| formula | symmetry | system | theory | remark | result |
|---|---|---|---|---|---|
| Ga-Zn-O in the amorphous phase (Ga:Zn at. ratio 5:1) | - | O atom (of a hydroxyl; neighbours Ga at 1.89 Å (which has 4 O), Ga at 1.94 Å (4 O); H at 0.968 Å; 0.97 Å from the defect) at interstitial H (charge +1; as a hydroxyl; nearest metals Ga at 2.5 Å, Ga at 2.6 Å, Ga at 3.1 Å, Ga at 3.4 Å and Ga at 3.5 Å), smeared by 1 eV, energy axis anchored to the peak position measured for ZnO | LAK with a full core hole on r2SCAN geometries | not checked against measurements; a learned potential made the glass | maximum cross-section σ$_{max}$ of the 1st of 4 O K-edge absorption peaks 2.18 Mb; X-ray absorption cross-section σ at the 2nd of 4 O K-edge peaks 0.64 Mb; O K-edge NEXAFS cross section at the 3rd of 4 maxima 0.54 Mb; σ$_{peak}$ (O K-edge, peak 4 of 4) 0.42 Mb |
| the reaction Al(CH3CH(CH2)CH3)2(dmap)* → Al(CH3CH(CH2)CH3)(dmap)* + CH3CH(CH2)CH3* on Al-terminated Ni2Al3(10-11) | - | dmap: 1-dimethylamino-2-propoxide | RPBE//rev-vdW-DF2 | - | energy barrier for the surface reaction from the adsorbed initial state 0.51 eV; E$_{TS}$ relative to the gas-phase reactant 0.41 eV |
| cluster of 4 Re atoms on a single layer of 1T-PtSe$_{2}$ | - | lowest-energy 3D or upright configuration | r2SCAN+rVV10 | the heaped form may be barely stable, or a saddle | smallest Re-Re separation within the cluster 2.20 Å; nearest-neighbour distance to surface Se 2.37 Å; sum of the Bader charges of the cluster atoms 1.05 e; μ$_{spin}$(cluster), Hirshfeld 0.0 μB; energy to detach the cluster from the support with its shape held frozen (positive if bound) 5.91 eV |
| single W adatom on monolayer h-BN under 1.5% of biaxial tension | - | - | r2SCAN+rVV10 | this method missed its lab check on barriers; the search for paths was incomplete; functionals disagree on its spin | activation energy for adatom hopping along the easiest direction 0.013 eV |
| IrAl | Pm-3m | randomly placed interstitial N atoms, 6.1 per 100 lattice sites, begun on the site that a learned potential chose, atoms at rest, averaged over directions | r2SCAN + Kubo-Greenwood on PBEsol geometries | not checked against measurements; spin-orbit coupling, which is left out, would probably raise it; the interstitials may not be on their most stable site; another site could change it twofold or more; many interstitials left their starting site | residual (zero-temperature) resistivity 118 μΩ-cm; ratio of residual resistivity ρ$_{0}$ to defect content 19 μΩ cm per % of sites |
| alpha-aluminium oxide | R$\bar{3}$c, no. 167 | ($\mathrm{Ca_{Al}}$ + $\mathrm{Ga_{Al}}$) complex, charge 0, spin 1/2, about C1 symmetry, nucleus: Ga with 5 O at 1.84 to 2.10 Å, part of the defect, 2.3 Å from the atom with the most spin | r2SCAN on HSE06 geometries | the isotropic part lacks core polarization; in a test radical the isotropic part was over 25% off the all-electron value | gallium-69 contact hyperfine constant -59.4 MHz; b(⁶⁹Ga) (axial hf term, A∥ = a + 2b) -1.50 MHz |
| α-cristobalite SiO$_{2}$(101) surface with 4.9 single silanol groups per nm² | - | band of the rock of CH3 bonded to C (mixed with the rock of CH2 bonded to C and O; the highest in wavenumber of 3 such; 3 modes per cell) at the reacting site after the step O-H* + Hf(OEt)4 → O-Hf(OEt)3* + EtOH, 1.6 nm² supercell | DFT-PBEsol | not checked against measurements; the product may have lower forms | out-of-plane IR intensity per cell 16 km/mol |
| bare Rh(100) following iodine adsorption, 13.9 × 10¹⁴ cm⁻² I added | - | removal of one surface atom as RhI4(g), surface unit cell of 1.15 nm² | r2SCAN+rVV10 | not checked against measurements; a rebuilt layer, which a real surface needn't reach; an upper bound; r2SCAN+rVV10's magnetism here may be an artefact | E$_{rem}$, lowest value among the sites found, any ligands sourced from the surface 2.03 eV |
| amorphous In-Zn oxide (In:Zn = 1:5) | - | Zn atom (with a share of the trapped electrons; neighbours O at 1.86, 1.92 and 1.93 Å; nearest metal Zn at 2.81 Å; 3.41 Å from the defect) at an O vacancy (charge 0; the missing O was bonded to 4 Zn; nearest metals Zn at 1.6 Å, Zn at 1.7 Å, Zn at 1.8 Å, Zn at 2.0 Å and Zn at 3.4 Å) | LAK on r2SCAN geometries | such values missed their lab check; a learned potential made the glass | nuclear quadrupole coupling constant C_Q of ⁶⁷Zn 55.7 MHz; quadrupole asymmetry parameter η 0.22 |
| amorphous Al2O3 on amorphous SiO2 | - | O atom (bonded to 3 Al at 1.78 to 1.80 Å; 2.3 Å from the defect's centre; 2.8 Å into the amorphous Al2O3 from the interface) at an O vacancy (charge +1; spin moment 1 μB; 2.6 Å into the amorphous Al2O3 from the interface) in a stack | r2SCAN ΔSCF on HSE06 geometries | atoms' shifts narrowly missed their lab check; one small model of the interface; the mean of any spin-split line; not converged with the cell's size | ΔE$_{B}$(O 1s) relative to the same atom in the defect-free system 0.74 eV |
| Si(100)(2×1) with two Cl atoms per dimer (one on each Si) | - | etch step FNO(g) → F (held as an anion, near the surface but with no covalent bond to it) + NO (near the surface, with no covalent bond to it), with none of the surface's bonds parted, where the NO is held as a cation (the first reaction of FNO near the Si-Si back bond of (*Si)2(*SiCl)SiCl), 1.18 nm² supercell | r2SCAN+rVV10 | this method missed its lab check on barriers; a lower path may exist; another bond may react more easily; the saddle may be that of another motion | activation energy from the adsorbed state 0.04 eV; transition state energy E$_{TS}$ referenced to the free reactants -0.18 eV; backward barrier 0.08 eV; effective activation energy E$_{a}$,eff (greatest rise from any state to any later state) 0.04 eV |
| an extra In atom in amorphous Ru72B28 | - | relaxed from the largest voids, mean over sites | DFT (r2SCAN) | not checked against measurements; a learned potential made the glass | solution energy with respect to elemental bulk In 1.54 eV |